When a (110) slab of Cs₃BrI₂ (P4/mmm, #123) (9.4 Å thick layer) is calculated with RPBE (remark: doubtful: it includes the strain energy of another functional's geometry), the surface energy is 0.04 J/m².